First-principles data

Formula, Space group, Case, Functional, Remark, Isotropic ¹⁷⁷Hf hyperfine coupling a [MHz], Axial ¹⁷⁷Hf hyperfine coupling b (A∥ = a + 2b) [MHz]
monoclinic HfO2, P21/c, "Mo on Hf's site, charge -2, spin 1, about C1 symmetry, nucleus: Hf with 7 O at 2.03 to 2.25 Å, 3.16 Å from the atom with the most spin", r2SCAN on HSE06 geometries, hardly checked against measurements for such a metal; this charge is never the stable one; the isotropic part lacks core polarization, 12.5, 0.26